DFT results

AgLiCl2 (R-3m, no. 166), -1% [0001] uniaxial strain
functional: GGA-PBEsol
remark: without LO-TO splitting
highest phonon wavenumber at q = 0 (without LO–TO splitting): 277 cm-1

Al4PAs2Sb (Amm2, no. 38)
functional: PBE0
calculated bandgap energy: 1.99 eV

CGe4Si7 (Cm, no. 8)
functional: GGA-PBEsol
formation energy from the elements: 0.18 eV atom⁻¹

Cu2InScO4 (P-3m1)
functional: r²SCAN
remark: doubtful
hole effective mass mh* harmonically averaged over directions: 2.322 m₀